First-principles data

r2SCAN with spin-orbit coupling run on BiMgSeI3 (P3m1) finished: overall weight of one spin axis in the CB-edge spin texture with the r2SCAN meta-GGA = 50 %, valley splitting at the valence band maximum (r2SCAN) = 0.000 meV
r2SCAN with spin-orbit coupling run on HgCdTe2 (I-42d) finished: overall weight of one spin axis in the CB-edge spin texture with the r2SCAN meta-GGA = 50 %, valley splitting at the valence band maximum (r2SCAN) = 0.000 meV